Computed values

Task: estimate the PBEsol result for Nb$_{6}$PdGa (space group #200).
Answer: heat of formation -0.19 eV/atom

Q: What does PBEsol give for MgCu2HfSe4 (space group I-4)?
A: The heat of formation is -0.71 eV/atom.

Task: estimate the r²SCAN result for CoNi$_{4}$Ru$_{2}$Si$_{4}$ (space group #156) (remark: doubtful: it includes the strain energy of another functional's geometry).
Answer: heat of formation -0.33 eV/atom

Q: What does PET-OMat-S (machine-learned potential) give for Hf$_{2}$TiAl$_{3}$C$_{2}$ (space group #156)?
A: The heat of formation is -0.09 eV/atom.

Q: What does LDA give for ZrTiPd$_{2}$Cu$_{2}$Al$_{2}$ (space group #115) (remark: doubtful: it includes the strain energy of another functional's geometry)?
A: The heat of formation is -0.58 eV/atom.

Task: estimate the r2SCAN+rVV10 result for Ti$_{2}$V$_{6}$C$_{4}$AsP$_{3}$ (space group #8) (remark: doubtful: it includes the strain energy of another functional's geometry).
Answer: heat of formation -0.89 eV/atom

Task: estimate the r²SCAN result for Ba$_{5}$Si (space group #123).
Answer: heat of formation -0.08 eV/atom

Q: What does HSE06 give for Y$_{3}$Sc$_{3}$Al$_{2}$N$_{8}$ (space group #160)?
A: The heat of formation is -1.65 eV/atom.

Task: estimate the WC result for Ca$_{2}$MgS$_{3}$ (space group #164).
Answer: heat of formation -2.13 eV/atom

Q: What does LDA give for Sc$_{2}$SbSe (space group #59) (remark: doubtful: it includes the strain energy of another functional's geometry)?
A: The heat of formation is -1.34 eV/atom.

Task: estimate the rev-vdW-DF2 result for Hf$_{3}$Pd$_{2}$Sn$_{3}$ (space group #189) (remark: doubtful: it includes the strain energy of another functional's geometry).
Answer: heat of formation -0.52 eV/atom

Q: What does PET-MAD-S 1.6 (machine-learned potential) give for PbS (space group I4/mmm) (remark: doubtful: it includes the strain energy of another functional's geometry)?
A: The heat of formation is -0.65 eV/atom.
In the lab, PbS (Fm-3m) shows a formation enthalpy of -0.5203 eV/atom (298 K).

Task: estimate the r²SCAN result for Ta$_{7}$Pd$_{6}$ (space group #166) (remark: doubtful: it includes the strain energy of another functional's geometry).
Answer: heat of formation -0.19 eV/atom

Task: estimate the PBEsol result for Bi$_{2}$RuTiO$_{6}$ (space group #166).
Answer: heat of formation -1.70 eV/atom

Task: estimate the SCAN+rVV10 result for ZrTiS$_{3}$Se (space group #8) (remark: doubtful: it includes the strain energy of another functional's geometry).
Answer: heat of formation -1.61 eV/atom

Q: What does PET-OMAD-S (machine-learned potential) give for Mg2Hg2S3Se (space group R3m)?
A: The heat of formation is -0.76 eV/atom.

Q: What does MACE-MPA-0 (machine-learned potential) give for RuCu2 (space group Cmcm)?
A: The heat of formation is 0.25 eV/atom.

Task: estimate the revTPSS result for Ni$_{2}$Pd$_{4}$Cu$_{3}$Sn$_{3}$ (space group #156) (remark: doubtful: it includes the strain energy of another functional's geometry).
Answer: heat of formation -0.31 eV/atom

Task: estimate the SevenNet-l3i5 (machine-learned potential) result for Ni$_{2}$Ru$_{3}$ (space group #71).
Answer: heat of formation 0.13 eV/atom

Task: estimate the PBEsol result for Sr$_{3}$FeBi$_{2}$O$_{9}$ (space group #164).
Answer: heat of formation -1.85 eV/atom

Q: What does PET-OMAD-S (machine-learned potential) give for CuPdAu$_{7}$ (space group #162)?
A: The heat of formation is -0.03 eV/atom.

Task: estimate the r2SCAN+rVV10 result for Cr$_{4}$Fe (space group #87) (remark: doubtful: it includes the strain energy of another functional's geometry).
Answer: heat of formation 0.33 eV/atom

Task: estimate the SevenNet-0 (machine-learned potential) result for Mn$_{7}$Fe (space group #139).
Answer: heat of formation 0.00 eV/atom

Task: estimate the PET-OMat-S (machine-learned potential) result for EuAg$_{2}$GeSi (space group #107).
Answer: heat of formation -0.37 eV/atom